Rb2PdBr4Cl2 [No. 139] was studied in DFT (LDA) (remark: doubtful), where its direction-averaged hole mass mh (harmonic mean) equals 1.111 m0.
Within r2SCAN+SOC, Ti4Pd [No. 139] is found to have an electronic DOS in a window of about ±0.4 eV centered on the Fermi energy of 1.209 states/eV per atom.
Within MS1, trigonal K2SiH6 is found to have an electron band mass of 0.46 m0.
Within DFT (r2SCAN), the (11-20) surface plane of Ag3Al4 [No. 166] (5.9 Å film) (remark: doubtful: the cells may differ in a second way, such as a distortion that only some of them made, so their differences needn't come from the stated change) is found to have an electronic DOS in a window of about ±0.2 eV centered on the Fermi energy of 0.230 states/eV per atom.
Within DD-RSH-CAM, a neutral vacancy on the H sublattice (V_H) in CaAgRhH6 [No. 216] (72-atom cell) is found to have a calculated highest occupied to lowest unoccupied eigenvalue gap of 1.528 eV, a M_tot per cell of 1 μB and a largest on-site spin moment of 0.234 μB.
Within r2SCAN+D3(BJ), a neutral vacancy on the Te sublattice (V_Te) in Hf2Se3Te [No. 6] (24-atom cell, from the pure elements) is found to have a defect formation enthalpy ΔHf of 2.97 eV.
Within WC, In at the Sn position (In_Sn) in NiCuSn4 [No. 123] (1 in 16) is found to have an electronic DOS in a window of about ±0.4 eV centered on the Fermi energy of 0.401 states/eV per atom.
Within hybrid DFT (HSE06), neutral antisite P on the Sn sublattice (P_Sn) (3-fold site) in Sn3P4 [No. 166] (28-atom cell, Sn-rich) (remark: doubtful: it includes the strain energy of another functional's geometry) is found to have a defect formation enthalpy ΔHf of 0.73 eV.
LuFe4B [No. 191] was studied in PBEsol+DMFT, where its largest screened d-shell local moment in the paramagnetic phase equals 1.659 μB and its largest instantaneous d-shell magnetic moment equals 2.294 μB.
Within hybrid DFT (HSE06), the (11-20) surface plane of AuCoO2 [No. 166] (12.9 Å film) is found to have an E_vac − E_CBM of 4.14 eV.
Within DFT (r2SCAN), Zr at the Ti position (Zr_Ti) (3-fold site) in Ti3ZnC2 MAX phase (1 in 24) is found to have an electronic DOS in a window of about ±0.4 eV centered on the Fermi energy of 0.441 states/eV per atom.
Within DFT (r2SCAN), the (100) surface plane of Hf4RuRh3 [No. 139] (11.3 Å film) is found to have an E_surf of 1.72 J m-2.